Q: What does MACE-MPA-0 (machine-learned potential) give for ordered Sn₀.₅Si₀.₅O₂ [C222₁]?
A: The volume per atom is 17.9 Å3/atom.

Task: estimate the PET-OMAD-S (machine-learned potential) result for WAl5 [P6322].
Answer: formation energy from the elements -0.14 eV atom⁻¹